First-principles data

According to rev-vdW-DF2, the band of the antisymmetric C-H stretch of CH3 bonded to Si (4 modes per cell) at the reacting site after the step O-H* + SiMe3Cl → O-SiMe2Cl* + CH4 on SiO2(101) (α-cristobalite, 4.9 single silanols/nm²) (1.6 nm² cell) (remark: not checked against measurements; the product may have lower forms) has an infrared intensity per cell for polarization perpendicular to the surface of 3.7 km/mol.
According to rev-vdW-DF2, the band of the bend of OH bonded to two Hf (the higher in wavenumber of 2 such; one mode per cell) at the reacting site after the step O-H* + SiMe3Cl → O-SiMe3* + HCl on hydroxylated monoclinic HfO2(-111), with 2.3 terminal OH and 2.3 bridging OH per nm² (1.3 nm² cell) (remark: not checked against measurements; the product may have lower forms) has an infrared intensity per cell for polarization perpendicular to the surface of 45 km/mol.
According to rev-vdW-DF2, CH3C(O)CHCHCHC adsorbed on Rh(211) has a Bader charge on the adsorbate (net) of -0.69 e, a work function shift on adsorption at 1 adsorbate per 1.07 nm² of -0.50 eV and a highest harmonic vibrational frequency of the adsorbate of 3043 1/cm.
At the r2SCAN + Boltzmann transport with a constant mean free path level, Pb3Li8 (#166) (r2SCAN structure) (remark: this method missed its lab check; the bands' parts of the mean Hall coefficient nearly cancel, so unequal scattering could change even its sign; so anisotropic that a polycrystal's value can lie far from the mean) shows a 1/(e·abs(mean RH)) at 295 K of 4.96 ×10²² cm⁻³ and a Hall mobility per nanometre of carrier mean free path (T = 295 K) of 0.510 cm²/Vs.